DFT results

the reaction Co(acac)* → Co(CH3C(O)CHC(CH2)O)* + H* on Co/Si-terminated CoSi(100), acac: acetylacetonate by optB88-vdW//rev-vdW-DF2 (remark: the same calculation in rev-vdW-DF2 missed its lab check) → activation barrier from the adsorbed reactant 0.94 eV
amorphous multicomponent oxide with In, Ga and Zn cations in a mole ratio of 2:1:1, In atom (bonded to 6 O at 2.11 to 2.46 Å), pristine structure from quench run 7 by LAK on r2SCAN geometries (remark: such values missed their lab check, which had only other elements; a learned potential made the glass) → quadrupole coupling C_Q of ¹¹⁵In 165 MHz
bare (111) face of copper, reaction [C6H4N3]* + Ru(EtCp)2 → EtCp* + [C6H4N3]Ru(EtCp)* (Ru(EtCp)2 = bis(ethylcyclopentadienyl)ruthenium) at a full inhibitor layer of benzotriazole (bound by benzotriazole → C6H4N3* + ½ H2; 4.7 per nm²), 1.48 nm² periodic slab model by optB88-vdW//r2SCAN+rVV10 (remark: not checked against measurements; a surface atom is drawn up, over an unknown barrier; from a constrained structure, not a true saddle) → transition-state energy (relative to the separated reactants) 5.41 eV, activation barrier (from the adsorbed state) 6.17 eV
dissociative ionization of gaseous TaCl4(OH) by electron impact to give TaCl4 + OH⁺ + 2 e⁻ by PBE0-D3(BJ)//ωB97X-D3(BJ) (remark: not checked against measurements) → thermochemical threshold energy at 0 K 17.23 eV
Sn substituting for Al at the Σ5 (310)[001] symmetric tilt grain boundary in CsCl-type NiAl, one solute atom per 0.78 nm² by PBEsol (remark: not checked against measurements) → segregation energy from a substitutional site in bulk NiAl (negative if bound) (most stable site) -0.81 eV
bare (0001) surface of β-Si3N4, etch step HCl(g) → Cl (on 1 Si) + H (on 1 N) (HCl splitting its H-Cl bond, starting over Si and N), lateral cell size: 1.50 nm² by r2SCAN+rVV10 (remark: not checked against measurements; no saddle was found; the barrier from the intact adsorbed state is unknown; the surface is metastable, as it has a lower form) → activation barrier (from the start of the path) 0.00 eV
monoclinic (P21/c) ZrO2 with Nb on 3.12% of cation sites and N on 1.56% of anion sites, zero pressure, one Zr31NbO63N SQS by r2SCAN (remark: not checked against measurements) → shortest edge of the pseudocubic cell 5.149 Å, middle edge of the pseudocubic cell 5.217 Å, longest edge of the pseudocubic cell 5.332 Å
SiC in P63mc, substitutional P on the Si site at the C core of the basal 90° Shockley partial dislocation, 4H polytype, Burgers vector 1/3⟨1-100⟩, line along ⟨11-20⟩, glide plane (0001), core structure: glide set, with the double-period reconstruction, one defect per 12.3 Å of line by r2SCAN (remark: this method missed its lab check in Si) → binding energy to the dislocation (positive if they attract, charge +1) 0.34 eV
acidic Ge–O hydrolysis (cluster: Ge(OH)3-OGe(OH)3, model for: GeO2, etchant: aq. H3O⁺), 3 extra explicit H2O, [etchant] = 1 M, associative pathway by ωB97M-V/SMD//B3LYP-D4 (remark: this method missed its lab check; probably too high, as the hydronium must stay beside the bond) → Gibbs energy barrier at 25 °C (largest rise from the reactants or any minimum reached first) 54.9 kJ/mol, log10 of the Eyring rate per bond in s⁻¹ (25 °C, 1 mol/L of etchant) 3.2, log10 of the second-order Eyring rate constant per bond in L mol⁻¹ s⁻¹ (25 °C, dilute limit) 3.2
ZrO2 on SiO2 (both amorphous), Zr atom (bonded to 6 O at 1.95 to 2.21 Å; 0.1 Å into the amorphous ZrO2 from the interface) in a stack by PBEsol ΔSCF on HSE06 geometries (remark: atoms' shifts narrowly missed their lab check; one small model of the interface) → core-level Zr 3d binding-energy shift (relative to the mean line inside the amorphous ZrO2) 0.06 eV, initial-state part of the Zr 3d shift (relative to the mean line inside the amorphous ZrO2) -0.28 eV, final-state (screening) part of the Zr 3d shift (relative to the mean line inside the amorphous ZrO2) 0.34 eV
perovskite KNbO3, (001) film at +1% biaxial strain, space group Amm2 by r2SCAN+rVV10 (remark: not checked against measurements) → strain energy relative to the stress-free cell 3.3 meV per formula unit, mean in-plane stress (positive if tensile) 1.0 GPa
amorphous multicomponent oxide with In, Ga and Zn cations in a mole ratio of 1:3:2, O atom (neighbours Ga at 1.96 Å (which has 5 O), In at 2.18 Å (6 O), Zn at 2.29 Å (5 O); H at 0.990 Å; 0.99 Å from the defect) at an O vacancy holding two H (charge +1; as one H on metal and a hydroxyl; the missing O was bonded to 2 Ga and 2 Zn; nearest metals Zn at 1.7 Å, Ga at 1.9 Å, Ga at 2.3 Å, Zn at 2.5 Å and Ga at 3.4 Å) by r2SCAN (remark: not checked against measurements; a learned potential made the glass; it may ionize in a larger cell; this form is never the stable one in HSE06) → isotropic ¹⁷O hyperfine coupling -63.3 MHz, principal ¹⁷O hyperfine value (smallest in size) -49.8 MHz, principal ¹⁷O hyperfine value (middle in size) -50.1 MHz, principal ¹⁷O hyperfine value (largest in size) -89.8 MHz
IrH(PF3)4 adsorbed on the Ir (111) facet by rev-vdW-DF2 (remark: this method missed its lab check; some starts fell apart, so it may be short-lived) → adsorption energy (negative if bound) -0.65 eV, formation energy (against Ir(s), HF(g), PH3(g) and H2(g)) -8.26 eV
gas-phase reaction Al(OiPr)3 → Al(OH)(OiPr)2 + propene by ωB97M(2)//PBE0-D3(BJ) (remark: not checked against measurements) → activation enthalpy at 298 K (one step) 259.3 kJ/mol
one added water molecule (whole or as two hydroxyls) in amorphous Ga-Zn oxide (Ga:Zn = 5:1), at a site beside a void where it rests at charge 0 as two hydroxyls, with O bonded to Ga at 1.90 Å, Ga at 1.93 Å, Zn at 2.18 Å, and O bonded to Ga at 1.89 Å, Fermi level at the conduction band minimum, against water vapour by HSE06 (relaxed in HSE06) (remark: a learned potential made the glass; not checked against measurements, and a related check on crystals missed; without dispersion; one site in one model; includes a lasting rearrangement of the glass) → formation energy (charge 0) -0.59 eV
electron-attachment-induced fragmentation of vapor-phase CFClBrI into CFBrI⁻ and neutral Cl by CCSD(T)//ωB97X-D3(BJ) (remark: not checked against measurements) → thermochemical threshold energy at 0 K 0.68 eV
GaN(10-10), with one NH2 on each top Ga and one H on each top N, band of the antisymmetric Ga-N stretch of NH bonded to three Ga (mixed with the skeletal bend at NH bonded to three Ga; skeletal bend at Ga bonded to four N; 11 modes per cell), 1.0 nm² cell by r2SCAN+rVV10 (remark: not checked against measurements; less sure, as it couples to atoms that were held) → infrared intensity (per cell, field normal to the surface) 3.3 km/mol
gas-phase reaction AlH3 + NH3 → AlH2(NH2) + H2 by PBE0-D3(BJ) (remark: not checked against measurements; the barrier from the reactants' complex may be much higher) → activation enthalpy at 298 K (one step, from separated reactants) -10.7 kJ/mol, activation entropy at 298 K and 1 bar (one step, from separated reactants) -133 J/(mol K)
rutile GeO2 in P42/mnm, C_O center, neutral, defect concentration 1 × 10²⁰ cm⁻³ by PBEsol (partly with r2SCAN force constants) + T-matrix and Boltzmann transport (remark: the same calculation in r2SCAN missed its lab check; the change in the bonds probably reaches beyond the atoms calculated) → mean phonon-defect scattering rate from the mass change alone (1.5 THz) 0.00056 ns⁻¹, mean phonon-defect scattering rate from the mass change alone (2 THz) 0.0017 ns⁻¹, mean phonon-defect scattering rate from the mass change alone (3 THz) 0.0076 ns⁻¹, mean phonon-defect scattering rate from the mass change alone (4 THz) 0.020 ns⁻¹, mean phonon-defect scattering rate from the mass change alone (6 THz) 0.28 ns⁻¹, mean phonon-defect scattering rate from the mass change alone (8 THz) 1.3 ns⁻¹
reaction [NbO(OH)3(H2O)2] + HF ⇌ [NbOF(OH)2(H2O)2] + H2O in aqueous solution by ωB97M-V/SMD//B3LYP-D4 with 12 explicit outer waters (remark: not checked against measurements, and ωB97M-V/SMD's mean absolute error on binding constants is 1.8 log units) → log10 of the equilibrium constant at 25 °C 7.4, standard Gibbs energy of reaction at 25 °C -42.3 kJ/mol
Cu2O(100) with 5.6 bridging OH per nm² (a model of copper's native oxide), reaction Hf(NO3)4 → Hf(NO3)3* + NO3*, 1.43 nm² cell by r2SCAN+rVV10 → Bader charge of the reacting Cu atom at the transition state 0.48 e, Bader charge of the reacting Hf atom at the transition state 2.68 e
gas-phase dissociation InMe2(nPr) → InMe2 + nPr by r2SCAN-D4//ωB97X-D3(BJ) (remark: not checked against measurements) → bond dissociation energy at 0 K 2.22 eV
NO adsorbate on Si(111) with a complete Si–H termination layer, undissociated, 0.87 molecules/nm² by r2SCAN+rVV10 (remark: at best metastable, as a reacted form is lower in r2SCAN+rVV10) → shortest nonbonded distance from adsorbate N to surface H 2.56 Å, largest change in N-O bond length on adsorption 0.001 Å
amorphous multicomponent oxide with In, Ga and Zn cations in a mole ratio of 1:2:1, O atom (bonded to 1 In, 1 Ga and 1 Zn at 1.85 to 2.09 Å), pristine structure from quench run 2 by LAK on r2SCAN geometries (remark: such values missed their lab check; a learned potential made the glass) → quadrupole coupling C_Q of ¹⁷O 4.67 MHz
amorphous Al2O3 with 7.2 OH per nm², reaction [C6H6N]* + MoCp2H2 → H* + [C6H6N]MoH(C5H5)2 (MoCp2H2 = bis(cyclopentadienyl)dihydridomolybdenum) at a full inhibitor layer of aniline (bound by aniline + OH* → C6H6N* + H2O; 4.5 per nm²), less one molecule per cell,, 1.11 nm² cell, gas at 10 Pa by transition-state theory on r2SCAN+rVV10 (remark: not checked against measurements; from a constrained structure, not a true saddle; one patch of a glass that a learned potential made; the slab has a lower form; with estimated vibrations) → log10 of the net rate per site in s⁻¹, ignoring competing reactions (150 °C) -29.3, log10 of the net rate per site in s⁻¹, ignoring competing reactions (250 °C) -23.9, log10 of the net rate per site in s⁻¹, ignoring competing reactions (350 °C) -20.1
gaseous FeBr2, name: iron dibromide by PBE0-D3(BJ)//ωB97X-D3(BJ) (remark: not checked against measurements) → vertical ionization energy 9.76 eV, adiabatic ionization energy 9.67 eV, vertical electron affinity 2.02 eV, adiabatic electron affinity 2.04 eV, anion vertical detachment energy 2.09 eV
the gas-phase dissociative ionization e⁻ + LuF2 → LuF + F⁺ + 2 e⁻ by B2GP-PLYP-D3(BJ)//ωB97X-D3(BJ) (remark: not checked against measurements) → thermochemical threshold energy at 0 K 23.13 eV
cyclo[CH(SiI3)CHCHCHCH]* → C5H5* + SiI3* on the Si-terminated (011) surface of MnP-type RhSi (b < a < c) by harmonic transition-state theory on optB88-vdW//rev-vdW-DF2 (remark: the same calculation in rev-vdW-DF2 missed its lab check on barriers; a reactant or product has no intact minimum) → log10 of the forward rate constant in s⁻¹ (200 °C) 3.3, log10 of the forward rate constant in s⁻¹ (300 °C) 5.3, log10 of the forward rate constant in s⁻¹ (400 °C) 6.6, log10 of the reaction probability per collision from the gas (300 °C) 0.0
gaseous CrOBr3, name: tribromooxochromium by r2SCAN-D4//ωB97X-D3(BJ) (remark: not checked against measurements; the double hybrid and the other functionals disagree) → vertical ionization energy 9.25 eV, anion vertical detachment energy 4.07 eV
gas-phase ligand-exchange reaction CuCl + BH3 → CuH + BH2Cl by collision-limit rate theory on CCSD(T)//ωB97X-D3(BJ) (remark: not checked against measurements; no saddle was found, and the real rate may be far lower) → log10 of an upper bound on the rate constant in cm³ molecule⁻¹ s⁻¹ (100 °C, high-pressure limit) -12.1, log10 of an upper bound on the rate constant in cm³ molecule⁻¹ s⁻¹ (200 °C, high-pressure limit) -11.4, log10 of an upper bound on the rate constant in cm³ molecule⁻¹ s⁻¹ (300 °C, high-pressure limit) -11.0, log10 of an upper bound on the rate constant in cm³ molecule⁻¹ s⁻¹ (400 °C, high-pressure limit) -10.7
splitting of chemisorbed Al(CH3)2I into adsorbed Al(CH3)2 and an iodine adatom on Al-terminated Al3Ti(110) by RPBE//rev-vdW-DF2 (remark: this method puts whole depositions too far uphill; an adsorbate has partly split) → reaction energy (each species adsorbed separately) -0.19 eV
bixbyite In2O3, Sc_In center, at the 24d position, 6 × O at ⟨d⟩ = 2.19 Å, all Δμ = 0 relative to the elements by rev-vdW-DF2 with HSE06 band edges (remark: not checked against measurements) → formation energy with Fermi level in mid gap -4.88 eV, most stable charge with Fermi level in mid gap 0.00 e